[r2SCAN with HSE06 band edges] TlVO(SO₄)₂ in P2₁2₁2₁, orthorhombic, substitutional fluorine impurity at the oxygen site, at (0.21, 0.23, 0.62) on Wyckoff site 4a, growth optimized to form this defect (remark: further charges may be stable): formation energy with Fermi level at valence band top (charge +1) = -1.38 eV, formation energy with Fermi level at valence band top (charge 0) = 0.27 eV
[r2SCAN with HSE06 band edges] copper germanium sulphide in Imm2, orthorhombic, interstitial copper, Δμ at the growth limit of lowest defect ΔHf: formation energy with Fermi level at valence band top (charge +1) = 1.17 eV, formation energy with Fermi level at valence band top (charge 0) = 1.79 eV, formation energy with Fermi level at valence band top (charge -1) = 2.96 eV
[r2SCAN with HSE06 band edges] Ag₂HgGeSeS₃ in Cm, monoclinic, selenium vacancy defect, Δμ at the growth limit of lowest defect ΔHf (remark: further charges may be stable): formation energy with Fermi level at valence band top (charge +2) = 0.19 eV, formation energy with Fermi level at valence band top (charge +1) = 1.03 eV, formation energy with Fermi level at valence band top (charge 0) = 1.19 eV
[r2SCAN+rVV10 with HSE06 band edges] Ag₂GaAlTe₄ in I4̄, tetragonal, substitutional magnesium impurity at the gallium site, Δμ at the growth limit of lowest defect ΔHf: formation energy with Fermi level at valence band top (charge 0) = 0.85 eV, formation energy with Fermi level at valence band top (charge -1) = 0.90 eV